Simulation summary

## aqueous conversion of [RuO2(C6H6O7)(H2O)] (trigonal bipyramidal, triplet, ligand bound by 1 alcohol O and 1 carboxyl O, protonated at carboxyl O ×2) to [RuO2(C6H6O7)(H2O)2] (octahedral, triplet, ligand bound by 1 alcohol O and 1 carboxyl O, protonated at carboxyl O ×2), balanced by liquid water; ligand, in any protonation state: citrate
LC-ωPBE-D3(BJ)/SMD//B3LYP-D4 with no outer waters results
remark: not checked against measurements
standard-state Gibbs free energy change (25 °C): 34.3 kJ mol⁻¹

## (101) surface of α-cristobalite SiO$_{2}$ with 4.9 Q³ silanols/nm², band of the C-C stretch of CH3 bonded to C (mixed with the rock of CH3 bonded to C; the higher in wavenumber of 2 such; one mode per cell) at the reacting site after the step O-HfCl3* + iPrOH → O-HfCl2(OiPr)* + HCl (earlier: HfCl4 binds at O-H and loses Cl as HCl), cell area 1.6 nm²
rev-vdW-DF2 results
remark: such values missed their lab check in r2SCAN+rVV10; the product may have lower forms
vibrational frequency in the harmonic approximation: 1121 cm-1

## amorphous indium zinc oxide with an atomic In:Zn ratio of 5:1, O atom (bonded to 3 In and 1 Zn; to 4 In without the defect; 2.80 Å from the defect) at an O vacancy holding one H (charge +1; as H on metal; the missing O was bonded to 1 In and 2 Zn; nearest metals Zn at 1.8 Å, Zn at 1.9 Å, In at 2.0 Å, In at 3.2 Å and In at 3.7 Å)
r2SCAN meta-GGA results
remark: such values missed their lab check; a learned potential made the glass
nuclear quadrupole coupling constant C_Q of ¹⁷O: -2.84 MHz
quadrupole asymmetry parameter η: 0.86

## ZnTe (zinc telluride), Zn vacancy defect, spin magnetic moments of 0 and 1 μB in charge states 0 and -1, respectively
HSE06 hybrid DFT results
remark: the spin is unsure; one vibration describes it poorly; from an extrapolated curve; such barriers missed their lab check, and real ones can be far lower
Marcus barrier for electron capture in charge state 0: 0.14 eV
Marcus barrier for hole capture in charge state -1: 0.16 eV

## polar orthorhombic (Pca21) ZrO$_{2}$ with Tm on 6.25% of the cation sites and compensating vacancies on 1.56% of the O sites, fully relaxed (zero stress), one Zr$_{30}$Tm$_{2}$O$_{63}$ SQS realization, single ferroelectric domain, Voigt axes 1 ∥ long lattice vector and 3 ∥ P counted from fluorite
HSE06 hybrid DFT results
remark: not checked against measurements
piezoelectric constant e$_{33}$: -1.18 C/m2
piezoelectric constant e$_{31}$: -1.56 C/m2
piezoelectric constant e$_{32}$: -1.62 C/m2
piezoelectric constant e$_{15}$: -0.24 C/m2
piezoelectric constant e$_{24}$: 0.63 C/m2

## ordered In$_{0.25}$Al$_{0.75}$P in P$\bar{4}$3m, Ti substituting for In, ordered alloy
r²SCAN with HSE06 band edges results
remark: such peaks were too low in GaN; this method missed its lab check on levels
emission peak energy for radiative hole capture in charge state 0: 1.05 eV

## an SnS-type monolayer of Sn2SeTe (Sn and Se above, Sn and Te below), in a form with the polar displacement along the diagonal, on its own relaxed lattice
DFT (PBEsol) results
remark: not checked against measurements
total energy with respect to the polar structure: 2.63 meV per 4-atom cell

## bare Mo(110), Cl atom (bonded to 3 Mo of the surface) of reacted WOCl4 (split into Cl3OW (on Mo) and Cl (on Mo)), coverage 0.89 per nm²
r²SCAN ΔSCF on r²SCAN+rVV10 geometries results
remark: not checked against measurements; other products may be lower
ΔBE(Cl 2p3/2) vs. Cl bonded to W in WOCl$_{4}$(g) (adsorbate-free surface work function Φ added): -2.02 eV
Cl 2p3/2 BE shift, initial-state part (adsorbate-free surface WF added, reference: Cl bonded to W in gas-phase WOCl$_{4}$): 0.56 eV
Cl 2p3/2 BE shift due to final-state effects, referenced to Cl bound to W in WOCl$_{4}$ vapor (WF of the adsorbate-free surface added to the BE): -2.58 eV

## beta-Ga2O3 in C2/m, N on O's site next to a vacancy of Ga, on the Ga site with 4 O neighbours at a mean 1.84 Å and the O site with 3 Ga neighbours at a mean 1.87 Å, net spin 1 μB at charge -1 and 0 μB at charge -2, in a metastable form at charge -1
HSE06 hybrid DFT results
remark: one charge is never the lowest (negative U); such barriers missed their lab check, and real ones can be far lower
classical electron capture barrier at charge -1 from the configuration coordinate diagram: 0.01 eV
Marcus barrier for electron capture in charge state -1: 0.02 eV

## ordered Mg$_{0.75}$Cd$_{0.25}$Te in P$\bar{4}$3m, P in an interstitial position, ordered alloy
HSE06 hybrid DFT results
remark: a lower state may be missing; a charge may not be stable; this method missed its lab check on levels
emission FWHM at 300 K for electron capture in charge state 0: 0.33 eV

## the third transition state in the aqueous cleavage of the Si-N bond of Si(OH)3-NHSiF3 (a cluster model of silicon nitride) by water (helped by H3PO4), 3 further explicit waters, etchant at 1 mol/L, associative path; at this point: Si-N breaks
ωB97M-V/SMD//B3LYP-D4 results
Wiberg bond index (WBI) for the Si-N bond to the departing group: 0.23
IAO net charge q(Si) of the central atom: 1.88 e
net atomic charge of the leaving N from IAO population analysis: -1.01 e

## In-Ga-Zn oxide (amorphous, 1:1:4 metal atomic ratio), O atom (bonded to 1 In and 3 Zn; 3.46 Å from the defect) at interstitial H (charge +1; as a hydroxyl; nearest metals Zn at 2.3 Å, Ga at 2.6 Å, Ga at 2.7 Å, In at 2.9 Å and Zn at 2.9 Å)
r2SCAN meta-GGA results
remark: not checked against measurements; a learned potential made the glass; without the cell's charged background, about 0.2 eV higher per unit of positive charge; with the core hole its sign may differ
O 1s XPS binding energy shift (initial-state approximation) referenced to the mean of all O sites in the defect-free film: 0.02 eV
initial-state ΔBE(O 1s) vs. the same atom without the defect: 0.10 eV